When the band of the rock of CH3 bonded to N (mixed with the C-C stretch of CH bonded to two C and Hf; the 2nd highest in wavenumber of 3 such; 3 modes per cell) at the reacting site after the step O-H* + HfCp(NMe2)3 → O-Hf(C5H5)(NMe2)2* + HNMe2 on α-cristobalite SiO2(101) surface with 4.9 single silanol groups per nm² (1.6 nm² cell) is calculated with r2SCAN+rVV10 (remark: not checked against measurements; the product may have lower forms), the infrared intensity per cell for polarization perpendicular to the surface is 22 km/mol.
When the band of the O-H stretch of OH bonded to Si (one mode per cell) at the reacting site after the step H2O(g) → OH* + H* (at the two atoms of one dimer (bare Si and bare Si)) on bare silicon (001) surface with a 2×1 reconstruction (2.4 nm² cell) is calculated with r2SCAN+rVV10 (remark: not checked against measurements; this method's intensities are noisy on Si and Ge, and weak ones by twofold or more; the product may have lower forms), the infrared intensity per cell for polarization perpendicular to the surface is 20 km/mol.
When the band of the antisymmetric N-C stretch of CH3 bonded to N (mixed with the skeletal bend at Hf bonded to five N; rock of CH3 bonded to N; 2 modes per cell) at the reacting site after the step N-H* + Hf(NMe2)4 → N-Hf(NMe2)3* + HNMe2 on β-Si3N4(0001) surface terminated with 6.0 NH2 and 6.0 NH per nm² (1.5 nm² cell) is calculated with DFT-PBEsol (remark: not checked against measurements; the product may have lower forms; rough, from few k-points), the absolute IR intensity A per cell (E ∥ surface, both directions summed) is 77 km/mol.
We ran DFT-PBEsol on the band of the scissor of SiH2 bonded to Si (mixed with the scissor of SiH2 bonded to two Si; one mode per cell) at the reacting site after the step Si2H6(g) → Si2H5* + H* (at the two atoms of one dimer (bare Si and bare Si)) on clean Si0.75Ge0.25(001)-2×1 (2.4 nm² cell) (remark: not checked against measurements; the product may have lower forms) and found that its infrared intensity per cell for polarization perpendicular to the surface is 1.8 km/mol.
We ran DFT-PBEsol on the band of the antisymmetric C-H stretch of CH3 bonded to N (2 modes per cell) at the reacting site before the step NMe2* + H* → HNMe2 (earlier: HNMe2 dissociates at a bond to H) on adsorbate-free Ru(0001) (1.0 nm² cell) (remark: not checked against measurements) and found that its infrared intensity per cell for polarization perpendicular to the surface is 0.0 km/mol.
We ran r2SCAN+rVV10 on the band of the torsion of SH bonded to Ge (one mode per cell) on Ge(100)-(2×1), with one SH and one H on each dimer, and every SH on the same side of the row (1.3 nm² cell) (remark: not checked against measurements; this method's intensities are noisy on Si and Ge, and weak ones by twofold or more) and found that its infrared intensity per cell for polarization perpendicular to the surface is 0.1 km/mol.
When the band of the symmetric Si-C stretch of CH3 bonded to Si (one mode per cell) at the reacting site after the step O-H* + SiMe3(NMe2) → O-SiMe3* + HNMe2 on hydroxylated monoclinic HfO2(-111), with 2.3 terminal OH and 2.3 bridging OH per nm² (1.3 nm² cell) is calculated with DFT-PBEsol (remark: not checked against measurements; the product may have lower forms), the infrared intensity per cell for polarization perpendicular to the surface is 0.2 km/mol.
When the band of the rock of CH2 bonded to C and N (mixed with the rock of CH3 bonded to C; rock of CH3 bonded to N; the higher in wavenumber of 2 such; one mode per cell) at the reacting site after the step N-H* + Hf(NEtMe)4 → N-Hf(NEtMe)3* + HNEtMe on AlN(10-10) with 1 ML NH2 atop surface Al and 1 ML H atop surface N (one per site) (0.9 nm² cell) is calculated with rev-vdW-DF2 (remark: not checked against measurements; the product may have lower forms), the infrared intensity per cell for polarization perpendicular to the surface is 3.7 km/mol.
We ran DFT-PBEsol on the band of the bend of OH bonded to Ga and In (the highest in wavenumber of 3 such; one mode per cell) on a-InGaZnO4 with 6.9 surface OH sites per nm² (1.2 nm² cell) (remark: not checked against measurements; one small patch, and a learned potential made the glass) and found that its infrared intensity per cell for polarization perpendicular to the surface is 5.6 km/mol.
When the band of the bend of OH bonded to three Zn (the lower in wavenumber of 2 such; one mode per cell) at the reacting site before the step O-H* + MoO2Cl2 → O-MoO2Cl* + HCl on (0001) facet of hexagonal wurtzite ZnO hydroxylated to 5.6 bridging OH sites per nm² (1.1 nm² cell) is calculated with rev-vdW-DF2 (remark: not checked against measurements; the slab has an unscreened polarization field; less sure, as it couples to atoms that were held), the infrared intensity per cell for polarization perpendicular to the surface is 0.0 km/mol.
We ran DFT-PBEsol on the band of the bend of OH bonded to Al (one mode per cell) at the reacting site before the step O-H* + SiMe3(NMe2) → O-SiMe3* + HNMe2 on a-Al2O3 with 7.2 surface OH sites per nm² (1.1 nm² cell) (remark: not checked against measurements; one small patch, and a learned potential made the glass; rough, from few k-points) and found that its absolute IR intensity A per cell (E ∥ surface, both directions summed) is 110 km/mol.